Computed values

compound, symmetry, system, functional, remark, result
Mn2TiS6, C2/m, -, r2SCAN+rVV10, -, layer electron affinity 5.54 eV; layer thickness between outermost nuclei 2.81 Å; layer strain when freed 0.0 %; layer spacing in the crystal 5.84 Å; shortest contact between layers 3.59 Å
Mg2ZnO3, P-3m1, "substitutional Al on the Zn site, in the growth that favours it most", r2SCAN with HSE06 band edges, -, formation energy with Fermi level in mid gap -0.25 eV
Sc2Te1.5Se1.5, Fddd, random solid solution, r2SCAN+rVV10, -, mean nearest neighbour distances (Sc–Te) 2.89 Å; mean nearest neighbour distances (Sc–Se) 2.73 Å
BaCuSF, P4/nmm, "N on S's site, in the growth that favours it most", r2SCAN with HSE06 band edges, -, formation energy with Fermi level at valence band top (charge -1) 5.01 eV
gamma-Mg2GeO4, -, O-site vacancy, DD-RSH-CAM, further charges may be stable, transition level above valence band (+2/+1) 3.68 eV; transition level below conduction band (+2/+1) 3.53 eV; transition level above valence band (+1/0) 4.03 eV; transition level below conduction band (+1/0) 3.18 eV
CNAS (Ca3Al3NbSi2O14), -, "O-site vacancy, site 2d at 1/3 2/3 0.78", r2SCAN with HSE06 band edges, further charges may be stable, emission width at 300 K (hole capture at charge 0) 0.83 eV
HfV2O7, Pa-3, "Cl on O's site, site 24d at 0.06 0.7 0.41, in the growth that favours it most", r2SCAN with HSE06 band edges, further charges may be stable, formation energy with Fermi level at valence band top (charge +1) -1.86 eV; formation energy with Fermi level at valence band top (charge 0) 1.33 eV; formation energy with Fermi level at valence band top (charge -1) 6.41 eV
Sr2(O2)F2, C2/m, "(001) surface, ending in F over Sr, from the bulk band edges", r2SCAN, -, ionization energy 4.85 eV